formula & space group & system & functional & remark & result \\
\hline
Au_4 adsorbed on pristine β-Si$_{3}$N$_{4}$(0001) & - & unreacted adsorbed state & HSE06+D3(BJ)//r2SCAN+rVV10 & the same calculation in r2SCAN+rVV10 missed its lab check; the surface is metastable, as it has a lower form; the flat form isn't level & energy of the heaped or upright form less the flat-lying form -0.09 eV \\
interstitial O in amorphous In-Ga-Zn oxide (In:Ga:Zn = 1:3:2) & - & mean over sites, Fermi level at the conduction band minimum, against ½O2 & HISS & a learned potential made the glass; not checked against measurements, and a related check on crystals missed & formation energy (charge 0) 0.95 eV; formation energy (charge -2) -2.42 eV \\
gaseous WCl5(SMe2)⁻ & - & anion of: pentachloro(dimethyl sulfide)tungsten & ωB97M-V//ωB97X-D3(BJ) & - & ground-state spin multiplicity 3 \\
diamond cubic Si & Fd-3m & Ga on Si's site next to Zn on Si's site, charge -1, atom: Zn with 3 Si at 2.32 Å and 1 Ga at 2.88 Å, part of the defect & r2SCAN ΔSCF & such values missed their lab check, which had only other elements; one k-point can split like atoms by about 0.3 eV & core-level Zn 2p binding-energy shift (relative to Zn on Si's site at charge -2) 0.94 eV; initial-state part of the Zn 2p shift (relative to Zn on Si's site at charge -2) 0.69 eV; final-state (screening) part of the Zn 2p shift (relative to Zn on Si's site at charge -2) 0.25 eV \\
gas-phase dissociative ionization e⁻ + AsH2(OSiMe3) → AsH(OSiMe3)⁺ + H + 2 e⁻ & - & - & PBE0-D3(BJ)//ωB97X-D3(BJ) & not checked against measurements & thermochemical threshold energy at 0 K 10.49 eV \\
gaseous Lu(OH)3 & - & name: trihydroxolutetium & binary-encounter-Bethe (BEB) theory on Hartree-Fock orbitals with an ωB97M-V threshold & not checked against measurements; Hartree-Fock's electronic state may differ from DFT's & total electron-impact ionization cross section at 12 eV 0.116 Å²; total electron-impact ionization cross section at 15 eV 1.01 Å²; total electron-impact ionization cross section at 20 eV 2.77 Å²; total electron-impact ionization cross section at 30 eV 5.44 Å²; total electron-impact ionization cross section at 50 eV 8.09 Å²; total electron-impact ionization cross section at 70 eV 9.10 Å² \\
[Ru(NO$_{3}$)(H$_{2}$O)$_{5}$]2+ in water & - & octahedral, doublet, ligand bound by 1 O; ligand, in any protonation state: nitrate & ωB97M-V/SMD//B3LYP-D4 with no outer waters & - & Wiberg bond order from Ru to the ligand's O 0.49; lowest Wiberg bond order from Ru to water 0.33; highest Wiberg bond order from Ru to water 0.41 \\
gas-phase reaction MoF5 → MoF4 + F & - & - & a collision-limit estimate on ωB97M-V//PBE0-D3(BJ) with Lindemann falloff & not checked against measurements & log10 of an upper bound on the rate constant in s⁻¹ (300 °C, in 100 Pa of N2) -18.1 \\
gaseous SnMe(CF3) & - & name: methyl(trifluoromethyl)tin & r2SCAN-D4//ωB97X-D3(BJ) & not checked against measurements & vertical ionization energy 8.75 eV; adiabatic ionization energy 8.35 eV; vertical electron affinity 1.45 eV; adiabatic electron affinity 1.59 eV; anion vertical detachment energy 1.63 eV \\
gas-phase dissociative ionization e⁻ + Mo(CO)2(CNMe) → Mo(CO)(CNMe) + CO⁺ + 2 e⁻ & - & CNMe: methyl isocyanide & CCSD(T)//ωB97X-D3(BJ) & not checked against measurements; some of this molecule's thresholds have a large triples correction; a ground state's spin is unsure & thermochemical threshold energy at 0 K 16.50 eV \\
gas-phase reaction RhBr2 → RhBr + Br & - & - & ωB97M(2)//PBE0-D3(BJ) & not checked against measurements; spin-orbit coupling is treated only roughly & bond dissociation enthalpy at 298 K 253.6 kJ/mol \\
pristine Ru(0001) & - & reacted AlMe2Cl (split into CH3Al (on Ru), CH3 (on Ru) and Cl (on Ru)), adsorbed at a surface density of 0.99 × 10¹⁴ per cm² & r2SCAN on r2SCAN+rVV10 geometries & other products may be lower & work function with the adsorbate 4.50 eV \\